Calculated properties

Within r²SCAN, hexagonal ZrNi$_2$Ag$_3$ intermetallic in P6/mmm, no. 191 is found to have a density of states within about 0.2 eV of the Fermi level of 0.607 states/eV per atom.
trigonal Ba$_2$SH$_2$ in P$\bar{3}$m1, no. 164 was studied in PBEsol, where its calculated band gap equals 1.95 eV.
Within PBEsol, Föppl-structure LiO (-0.8% biaxial strain in the (0001) plane) is found to have an energy relative to the unstrained cell of 1.073 meV/atom and a mean in-plane stress, positive in tension of -1.920 GPa.
tetragonal HfZrSn$_2$Te$_8$ (hafnium zirconium tin telluride) in I$\bar{4}$m2, no. 119 was studied in LDA, where its volume equals 33.5 Å³ per atom.
Within PBEsol, tetragonal Cs$_2$ZnCl$_4$ (cesium zinc chloride) in I4/mmm, no. 139 is found to have a calculated smallest direct gap of 3.657 eV.
tetragonal CdHgZn$_2$S$_4$ (cadmium mercury zinc sulfide) in P$\bar{4}$2m, no. 111 was studied in PET-OMat-S+D3(BJ) (machine-learned potential), where its formation energy equals -0.64 eV per atom.
Within PBEsol, rhombohedral ScIn$_2$AlN$_4$ (scandium indium aluminum nitride) in R$\bar{3}$m, no. 166 is found to have an elastic constant C13 of 99.21 GPa, an elastic constant C33 of 409.2 GPa, an elastic constant C44 of 100.3 GPa, a Poisson's ratio (Hill average) of 0.259, a longitudinal speed of sound in a polycrystal of 7.349 km/s and a transverse speed of sound in a polycrystal of 4.191 km/s.
Within WC, ZrTaAl in Imma is found to have a density of states within about 0.2 eV of the Fermi level of 0.898 states/eV per atom.
monoclinic Ta$_2$SiGe$_3$ in Cm, no. 8 was studied in r²SCAN, where its density equals 10.72 g/cm³, its mean distance to the nearest neighbour equals 2.726 Å, its lattice constant a equals 9.025 Å, its lattice constant b equals 3.350 Å, its lattice constant c equals 6.709 Å and its β of the conventional cell equals 111.8 °.
Ti2W in I4/mmm (-3% biaxial strain in the (001) plane) was studied in HSE06 (remark: without LO-TO splitting), where its highest zone-center phonon frequency equals 277 cm⁻¹.
tetragonal Ag$_2$AuCu intermetallic in P4/mmm, no. 123 was studied in r²SCAN, where its volume equals 15.9 Å³ per atom.
hexagonal TiPtSi (titanium platinum silicide) in P6$_3$mc, no. 186 was studied in AM05, where its volume equals 14.9 Å³ per atom.
Within PBEsol, monoclinic GaSbO$_4$ in P2$_1$/c, no. 14 is found to have a hole mass (harmonic mean over directions) of 1.432 m_e, a shear modulus (Hill average) of 96.57 GPa, a Young's modulus (Hill average) of 247.4 GPa, a Poisson's ratio (Hill average) of 0.281 and a longitudinal speed of sound in a polycrystal of 6.999 km/s.
Within LDA, Sn4Te5Se3 in P3m1 is found to have a calculated band gap of 0.00 eV.
monoclinic Cu$_2$PbO$_2$ (copper lead oxide) in C2/c, no. 15 was studied in PBEsol, where its formation energy equals -0.69 eV per atom.
tetragonal Na$_2$InGaS$_4$ (sodium indium gallium sulfide) in I$\bar{4}$, no. 82 was studied in HSE06, where its calculated band gap equals 3.37 eV.
rhombohedral Ga$_4$Al$_3$PAs$_6$ in R3m, no. 160 was studied in HSE06, where its calculated smallest direct gap equals 1.783 eV.
pyrite-type MgO$_2$ (-3% biaxial strain in the (001) plane) was studied in GAM (remark: without LO-TO splitting), where its highest zone-center phonon frequency equals 880 cm⁻¹.
Within r²SCAN, Cu2InBTeSe3 in P1 is found to have a volume of 21.9 Å³ per atom.
Within r²SCAN, trigonal SrRuIrO$_6$ (strontium ruthenium iridium oxide) in P312, no. 149 (remark: doubtful) is found to have a net magnetic moment of 0.11 μB per atom.
Within r²SCAN, hexagonal Ti$_4$AlC$_2$As in P$\bar{6}$m2, no. 187 is found to have a density of 4.847 g/cm³, a mean distance to the nearest neighbour of 2.287 Å, a lattice constant a of 3.121 Å, a lattice constant c of 12.89 Å and a mean distance from the Ti site to its 3 nearest neighbours of 2.131 Å.
orthorhombic Zr$_2$CrIr intermetallic in Cmmm, no. 65 was studied in MS1, where its net magnetic moment equals 0.26 μB per atom.
Within optB88-vdW, Hf2GaAl3 in R-3m is found to have a formation energy of -0.46 eV per atom.
Within r2SCAN+rVV10, rhombohedral Sr$_3$NiO$_4$ (strontium nickel oxide) in R$\bar{3}$c, no. 167 is found to have a formation energy of -2.51 eV per atom.